1. HfMo [Pm-3m, cubic], NSP calculation: r2SCAN cell volume per atom 18.1 Å^3/atom
2. SrCuC [P21/c, monoclinic]: r2SCAN cell volume per atom 20.0 Å^3/atom
3. Pd3Te2 [P21/m, monoclinic]: r2SCAN cell volume per atom 21.5 Å^3/atom
4. CsBa2Au2Bi [P-3m1, trigonal]: r2SCAN+rVV10 cell volume per atom 35.1 Å^3/atom
5. CrAlSi2 [Cmcm, orthorhombic]: r2SCAN cell volume per atom 13.6 Å^3/atom
6. GaSi2Sb [Pmn21]: r2SCAN+rVV10 cell volume per atom 23.9 Å^3/atom
7. LaOs3O9 [P-3c1]: HSE06 cell volume per atom 12.8 Å^3/atom
8. Nb2Cr4C3 [P4/nmm]: r2SCAN cell volume per atom 11.7 Å^3/atom